Simulation summary

| Crystal | Symmetry | Functional | Remark | Energy of mixing ΔE_mix (reference states: HfZrO4 and TiZrO4, both in space group P21/c) [meV atom⁻¹] |
|---|---|---|---|---|
| HfTiZr2O8 | P-1 | vdW-DF-cx | doubtful: it includes the strain energy of another functional's geometry | 8.034 |